Computed values

Cd5Zn2Se3Te4 in P1, no. 1; GW (G0W0@HSE06); computed widest gap near the Fermi level: 1.733 eV; computed gap between filled and empty levels: 1.733 eV
LaY5Al4 in P4/mmm, no. 123; HSE12; computed band gap: 0.00 eV
PtAg3 in C2/m, (010) surface, 7.1 Å film; PBEsol; surface energy: 1.40 J/m²
VMoF6 in P4/mmm, no. 123; r2SCAN (remark: doubtful: two programs disagree under PBEsol); density of states within about 0.4 eV of the Fermi level: 0.433 states/eV per atom; spin polarisation near the Fermi level: 100 %
CaIrFeGe2 in I-4m2, no. 119, (100) slab, 4.1 Å thick film; PBEsol; mean distance to the nearest neighbour: 2.510 Å; distance between the film's outermost nuclei: 3.316 Å; shortest distance between two atoms: 2.430 Å
MgVO2 in C2/m, no. 12, Sr_Mg defect, 1/8 substitution; PBEsol; substitution energy: 1.56 eV
LaYSbBi in R3m, no. 160, Zr_La defect, 25% Zr-doped; BEEF-vdW; density of states within about 0.4 eV of the Fermi level: 0.328 states/eV per atom
Y2Rh3Si in P63/mmc, no. 194, (10-10) slab, 14.2 Å thick film; r2SCAN; work function: 3.22 eV
LaPt3Al2 in P6/mmm, no. 191, V_Al^0 defect, 36-atom host supercell; r2SCAN; mean outward shift of the defect site's first shell of neighbours: -0.024 Å; largest shift of a host atom: 0.269 Å
K6AsBi in P-6m2, no. 187, (11-20) slab, 5.9 Å thick film; PBEsol; ionization potential: 2.11 eV
zinc monoxide in Pbca, no. 61, V_Zn^0 defect, 32-atom host supercell; PBEsol (remark: doubtful: the moment doesn't fit the electron count, so bands are partly filled on this k-mesh); net spin moment of the cell: 1.823 μB; largest spin moment on one atom: 0.227 μB
IrCo2Ga in F-43m, no. 216; PBEsol; lattice constant a: 5.806 Å